Simulation summary

## rhombohedral ordered Si<sub>0.5</sub>Ge<sub>2.5</sub>N<sub>4</sub> [R-3m], +4.5% [11-20]/[1-100] shear strain
MACE-MPA-0 (machine-learned potential) results
energy difference ΔE with respect to the unstrained lattice: 10.98 meV per atom
tangential stress: 7.904 GPa

## Ni<sub>2</sub>PClBr<sub>2</sub>, 2D sheet, +1.5% in-plane uniaxial strain perpendicular to the shortest lattice vector
GGA-PBEsol results
remark: doubtful
energy difference ΔE with respect to the unstrained lattice: 0.935 meV per atom

## GeSi13 [R3m], +3.6% biaxial strain in the (0001) plane, other dimensions held
PET-OMat-S (machine-learned potential) results
energy difference ΔE with respect to the unstrained lattice: 33.63 meV per atom
mean in-plane stress (negative in compression): 6.722 GPa

## cubic Ni [Fm-3m], -1.5% isotropic strain within the (111) plane
MEAM (force field) results
energy difference ΔE with respect to the unstrained lattice: 6.750 meV per atom
mean in-plane stress (negative in compression): -6.880 GPa

## Co3Pt2Cu3 [P4mm], +3.6% shear strain between [001] and [110]
EAM (force field) results
energy difference ΔE with respect to the unstrained lattice: 4.012 meV per atom
tangential stress: 3.020 GPa

## tetragonal Cs<sub>2</sub>SnCdI<sub>6</sub> [P4/m], +1.5% (100) biaxial strain, out-of-plane dimension fixed
GGA-PBEsol results
remark: doubtful: it includes the strain energy of another functional's geometry
energy difference ΔE with respect to the unstrained lattice: 9.506 meV per atom

## orthorhombic PbSiGe<sub>6</sub> [Amm2], -1.6% uniaxial deformation along [010]
GGA-PBE results
energy difference ΔE with respect to the unstrained lattice: 1.891 meV per atom
uniaxial stress (+ tensile, − compressive): -1.484 GPa

## monoclinic ordered Ge<sub>0.75</sub>Si<sub>0.25</sub> [C2/m], +1.6% isotropic strain within the (100) plane
Tersoff (force field) results
energy difference ΔE with respect to the unstrained lattice: 6.517 meV per atom
mean in-plane stress (negative in compression): 2.903 GPa

## trigonal Sn<sub>3</sub>S<sub>4</sub>Se<sub>2</sub> [P3m1], +3.6% (0001) biaxial strain, out-of-plane dimension fixed
MACE-MPA-0+D3(BJ) (machine-learned potential) results
energy difference ΔE with respect to the unstrained lattice: 26.45 meV per atom
mean in-plane stress (negative in compression): 4.551 GPa

## trigonal CuZn<sub>5</sub>O<sub>6</sub> [P3m1], +0.75% [11-20]/[0001] shear strain
SevenNet-0 (machine-learned potential) results
energy difference ΔE with respect to the unstrained lattice: 0.064 meV per atom
tangential stress: 0.223 GPa

## hexagonal La<sub>5</sub>Sn<sub>3</sub> [P6<sub>3</sub>/mcm], +1% isotropic strain within the (10-10) plane
MACE-MPA-0 (machine-learned potential) results
energy difference ΔE with respect to the unstrained lattice: 1.032 meV per atom
mean in-plane stress (negative in compression): 0.546 GPa

## orthorhombic KLaTi<sub>2</sub>O<sub>6</sub> [Amm2], -1% isotropic strain within the (001) plane
GGA-PBEsol results
energy difference ΔE with respect to the unstrained lattice: 3.122 meV per atom
mean in-plane stress (negative in compression): -4.022 GPa

## Ba2ZrTiO6 [P4/mmm], -0.8% uniaxial strain along [001]
rigid-ion Morse (force field) results
energy difference ΔE with respect to the unstrained lattice: 0.709 meV per atom
uniaxial stress (+ tensile, − compressive): -2.097 GPa

## orthorhombic Cs<sub>2</sub>PbO<sub>3</sub> [Cmcm], +3% isotropic strain within the (001) plane
GGA-PBE results
energy difference ΔE with respect to the unstrained lattice: 9.106 meV per atom
mean in-plane stress (negative in compression): 1.910 GPa

## monoclinic ordered Si<sub>1.5</sub>Ge<sub>1.5</sub>N<sub>4</sub> [Pm], +1.5% [100]/[010] shear strain
MACE-MPA-0+D3(BJ) (machine-learned potential) results
energy difference ΔE with respect to the unstrained lattice: 0.589 meV per atom
tangential stress: 1.104 GPa

## tetragonal Ta<sub>4</sub>N<sub>5</sub> [I4/m], +2% isotropic strain within the (110) plane
SevenNet-l3i5 (machine-learned potential) results
energy difference ΔE with respect to the unstrained lattice: 14.39 meV per atom
mean in-plane stress (negative in compression): 9.966 GPa

## trigonal ordered Ge<sub>0.75</sub>Sn<sub>0.25</sub> [P-3m1], -1.6% isotropic strain within the (0001) plane
GFN1-xTB (tight binding) results
energy difference ΔE with respect to the unstrained lattice: 4.168 meV per atom
mean in-plane stress (negative in compression): -1.671 GPa

## hexagonal close-packed Zr, +3% isotropic strain within the (10-10) plane
EAM (force field) results
energy difference ΔE with respect to the unstrained lattice: 19.52 meV per atom
mean in-plane stress (negative in compression): 4.413 GPa

## rhombohedral LaYAl<sub>2</sub>O<sub>6</sub> [R32], -2.4% isotropic strain within the (0001) plane
MACE-MPA-0 (machine-learned potential) results
energy difference ΔE with respect to the unstrained lattice: 17.99 meV per atom
mean in-plane stress (negative in compression): -11.44 GPa

## PX-phase PbTiO<sub>3</sub>, +1.5% isotropic strain within the (001) plane
GGA-PBE results
energy difference ΔE with respect to the unstrained lattice: 1.173 meV per atom
mean in-plane stress (negative in compression): 1.057 GPa

## tetragonal SrTiO<sub>3</sub> [P4/mbm], +1.6% isotropic strain within the (110) plane
DFT-LDA results
energy difference ΔE with respect to the unstrained lattice: 7.603 meV per atom
mean in-plane stress (negative in compression): 6.347 GPa

## monoclinic Zr<sub>2</sub>Nb<sub>3</sub>C<sub>2</sub>N<sub>3</sub> [Cm], +3% uniaxial deformation along [100]
GGA-PBE results
remark: doubtful: it includes the strain energy of another functional's geometry
energy difference ΔE with respect to the unstrained lattice: 2.723 meV per atom

## LiPdGa2 [Fm-3m], +0.8% biaxial strain in the (001) plane
PET-MAD-S 1.6 (machine-learned potential) results
energy difference ΔE with respect to the unstrained lattice: -0.087 meV per atom
mean in-plane stress (negative in compression): -0.004 GPa

## rhombohedral ordered Ge<sub>0.75</sub>Si<sub>0.25</sub>O<sub>2</sub> [R-3], -1% isotropic strain within the (10-10) plane
rigid-ion Morse (force field) results
energy difference ΔE with respect to the unstrained lattice: 2.671 meV per atom
mean in-plane stress (negative in compression): -5.088 GPa